| formula | space group | system | theory | remark | energy of substitution [eV] |
|---|---|---|---|---|---|
| Ti₅V₂C₃ | R3̄m, No. 166 | B at the C position (site 1 of 2), 1 of 12 replaced | DFT-PBEsol | doubtful: the cells may differ in a second way, such as a distortion that only some of them made, so their differences needn't come from the stated change | 1.37 |
| In₇As₂Sb₅ | C2/m, No. 12 | Ge at the As position, 1 of 6 replaced | DFT-r2SCAN | doubtful | 0.87 |